DFT results

Ac2MgHfO6 (R-3) by PBE0 => theoretical min. direct gap 7.08 eV, theoretical band gap with SOC 7.00 eV, density 9.19 g/cm^3
Ti4Hg4Zn3 (I4/mmm) by r2SCAN => density 9.76 g/cm^3, formation energy with respect to competing phases 72 meV atom⁻¹, cohesive energy 2.38 eV per atom, DOS at the Fermi level 0.46 per eV per atom
perovskite calcium stannate(100) by r2SCAN => surface formation energy 1.44 J m-2
Ag4SnGe3P4H12I8Br4 (P1), carriers: holes by HSE06 with spin-orbit coupling where it matters, averaged at 300 K, over all directions => ⟨m_h*⟩ (HSE06) 0.51 m₀
Zr3Sb (P42/n) by PBEsol => shear modulus 47 GPa, Young's modulus of elasticity 123 GPa
AlTi4N3 MAX phase(10-12) by PBEsol => work function φ 3.36 eV
Ba3Al2As4 (C2/c) by r2SCAN+rVV10 => E_b (hydrogenic donor) 74.6 meV, donor Bohr radius 5.8 Å, effective static dielectric constant seen by a point charge 17.0
Fe3Co2Ge3 (P63/mcm) by r2SCAN (remark: the magnetic order is undecided) => largest site-resolved magnetic moment 2.48 Bohr magnetons, saturation magnetization 0.92 T, modulus of the electron spin polarization P(E_F) 52 %, energy of the lowest non-ferromagnetic order relative to the ferromagnetic state 1 meV per magnetic atom
NaNbSe2 (P63/mmc), (0001) surface by r2SCAN+rVV10 => surface formation energy 0.78 J m-2
CaY2Te4 (R-3m) by DD-RSH-CAM with spin-orbit coupling => theoretical smallest vertical gap relative to the band gap E_g, both from DD-RSH-CAM 0.81 eV
In3Al5O12 (Ia-3d), neutral O vacancy, O-rich by r2SCAN => defect formation enthalpy ΔH_f 5.88 eV
NbMo2ZnN (P4/nmm), (001) surface by PBEsol => work function φ 4.31 eV